Calculated properties

BeHgSiGeAs4 (I-4), 1 + 1 superlattice / DFT-r2SCAN / hole mass (harmonic mean over directions) 0.151 m_e
In4SeS (R3m), 1 + 1 superlattice / DFT-PBEsol / theoretical band gap 0.0 eV
L12 TiZn3 (Pm-3m) / DFT-r2SCAN / theoretical band gap 0.0 eV
Cs2TeSeS4 (P1) / DFT-HSE06 / theoretical band gap 1.9 eV
trigonal WMoAs2Br2 (P3m1) / r²SCAN+D3(BJ) / formation energy -0.2 eV/atom
Mg2Ga2S5, 2D form, 180°-twisted bilayer, S-on-S stacking / r²SCAN+D4 / ionization energy 5.7 eV
orthorhombic ordered Sn3Te0.5Se0.5 (Pmmm), 1/1 superlattice / DFT-r2SCAN / formation energy -0.1 eV/atom
tetragonal LaYCd6 (P4/mmm), 1/1 superlattice / DFT-HSE06 / formation energy -0.3 eV/atom
orthorhombic LiNaTa2Se6 (Amm2) / DFT-PBEsol / formation energy -0.6 eV/atom
1T-PtSe2 (P-3m1) / optB88-vdW / bulk modulus 41 GPa
monoclinic SrSbO2Cl (P2_1/m) / MACE-MPA-0 (machine-learned potential) / bulk modulus 33 GPa
RuC (P-6m2) / MACE-MPA-0 (machine-learned potential) (remark: doubtful: it relaxed to a cell whose proportions differ from the given one's by over 8%) / formation energy 0.5 eV/atom